Calculated properties

When β-WB (Cmcm) is calculated with r²SCAN, the elastic constant (C11) is 586 GPa, the elastic constant (C12) is 261 GPa, the elastic constant (C13) is 225 GPa, the elastic constant (C22) is 580 GPa, the elastic constant (C23) is 261 GPa and the elastic constant (C33) is 591 GPa.

When orthorhombic La2Au (Pnma) is calculated with r²SCAN, the elastic constant (C44) is 18.8 GPa, the elastic constant (C55) is 11.3 GPa and the elastic constant (C66) is 21.6 GPa.

We ran r²SCAN on hexagonal HoCuSi (P63/mmc) and found that its field gradient Vzz (Cu) is 7.32 ×10²¹ V/m², its field gradient's asymmetry (Cu) is 0.00, its quadrupole coupling size (Cu) is 38.9 MHz, its highest NQR line (Cu) is 19.5 MHz, its field gradient Vzz (Si) is 0.40 ×10²¹ V/m² and its field gradient's asymmetry (Si) is 0.00.

We ran r2SCAN+U on 2H-CuFeO2 (P63/mmc) and found that its nearest neighbours (Cu–O) is 1.83 Å and its nearest neighbours (Fe–O) is 2.03 Å.

We ran r2SCAN+rVV10 on orthorhombic TbTmS2Cl2 (Pmm2) and found that its electron effective mass is 0.89 m_e.

When monoclinic Nd2AlGe6 (C2/m) is calculated with r²SCAN, the elastic constant (C44) is 55.2 GPa, the elastic constant (C55) is 49.6 GPa, the elastic constant (C66) is 50.4 GPa, the elastic constant (C15) is 3.3 GPa, the elastic constant (C25) is -1.4 GPa and the elastic constant (C35) is -0.8 GPa.

We ran r²SCAN on cubic MgHfIrCu (F-43m) and found that its formation energy is -0.52 eV/atom.

We ran r²SCAN on monoclinic Ce2Pd4In5 (P21/m) and found that its electrons per atom (filled shells, Ce 5d) is 2.1, its band centre from the Fermi level (filled shells, Ce 5d) is -2.65 eV, its electrons per atom (filled shells, Ce 4f) is 1.2, its band centre from the Fermi level (filled shells, Ce 4f) is -0.45 eV, its electrons per atom (filled shells, Pd 4d) is 9.3 and its band centre from the Fermi level (filled shells, Pd 4d) is -3.39 eV.

When trigonal LiTlNpCl6 (P-31c) is calculated with r2SCAN+rVV10, the hole mass (in the ab plane) is 12 m_e and the hole mass (along c) is 4.5 m_e.

When triclinic C23H27N3O3S (P1) is calculated with r2SCAN+rVV10, the nearest neighbours (H–N) is 1.01 Å, the nearest neighbours (C–H) is 1.08 Å, the nearest neighbours (C–N) is 1.35 Å, the nearest neighbours (C–C) is 1.36 Å and the nearest neighbours (O–S) is 1.46 Å.

When triclinic C36H30N4 (P-1) is calculated with r2SCAN+rVV10, the gap slope with pressure is 94.2 meV/GPa, the calculated gap slope with log volume is -0.95 eV, the calculated least direct gap slope with log volume is -0.95 eV and the hydrostatic bulk modulus is 10.0 GPa.

When orthorhombic AcCm3N4 (Amm2) is calculated with HSE06, the calculated gap of one spin is 1.84 eV.

We ran r²SCAN on orthorhombic CaTiN2 (Pna21) and found that its gap slope with pressure is 2.4 meV/GPa, its calculated gap slope with log volume is -0.26 eV, its calculated least direct gap slope with log volume is 0.59 eV and its hydrostatic bulk modulus is 110 GPa.

When Ta4CuGaC2 (P-6m2) is calculated with r²SCAN, the wavelength (dip in reflectance) is 440 nm and the reflectance (dip in reflectance) is 43 %.

We ran r2SCAN+rVV10 shifted to the HSE06 gap on orthorhombic K2LiAlBi2 (Ibam) and found that its refractive index at long wavelengths is 3.02, its electronic permittivity is 9.14, its refractive index at 589 nm is 3.72, its birefringence at long wavelengths is 0.240, its birefringence at 589 nm is 0.465 and its onset of direct absorption at 1 per μm is 1.35 eV.

We ran r²SCAN on orthorhombic Co3Rh3Pt2 (Pmmm) and found that its states at the Fermi level per eV per atom of its element (Co 3d) is 0.83, its states at the Fermi level per eV per atom of its element (Rh 4d) is 0.95 and its states at the Fermi level per eV per atom of its element (Pt 5d) is 0.54.